Ba$_{3}$B$_{2}$Ti$_{3}$O$_{12}$ (space group P$\bar{6}$2m), +0.8% biaxial strain in the (0001) plane; DFT (r2SCAN) (remark: without LO-TO splitting); highest Γ-point phonon frequency 1309 1/cm
In$_{3}$AuBa$_{2}$ (space group Cm), at 4 GPa; DFT (LDA); near-Fermi-level density of states (DOS, window half-width ≈ 0.2 eV) 0.698 states/eV per atom
ordered Zn$_{0.2}$Mg$_{0.8}$Se$_{0.4}$Te$_{0.6}$ (space group I$\bar{4}$m2); DFT-PBEsol; m$_{e}$* 0.16 m0
CaMgTe2 (space group R-3m), -2.4% biaxial strain in the (0001) plane; hybrid DFT (HSE06); calculated E$_{g}$ 2.22 eV
Ni$_{2}$ZrSc (space group Fm$\bar{3}$m); PBEsol+DMFT; maximum long-time d-shell magnetic moment in the paramagnetic phase 0.069 μB; max. instantaneous d moment 1.034 μB; mass enhancement factor 1.157
CdZn$_{2}$BeS$_{4}$ (space group P$\bar{4}$2m); evGW@r2SCAN; calculated E$_{g}$ 3.96 eV
LiSnAs (space group R-3m), -2% biaxial strain in the (10-10) plane; LAK; E(ε) − E(0) 3.111 meV/atom; average in-plane stress (tensile positive) -1.070 GPa
MgRb$_{2}$O$_{2}$ (space group Ibam); SevenNet-0 (machine-learned potential); G$_{VRH}$ 8.69 GPa; modulus of elasticity (Hill average) 23.91 GPa; Voigt-Reuss-Hill Poisson ratio ν$_{VRH}$ 0.376; longitudinal acoustic velocity (polycrystalline average) 3.398 km/s; shear sound speed (polycrystalline) 1.514 km/s; θ$_{D}$ from the mean sound velocity 187.7 K